HSE06 run on Pd₃Co (P6₃/mmc) finished: calculated VBM–CBM gap = 0.00 eV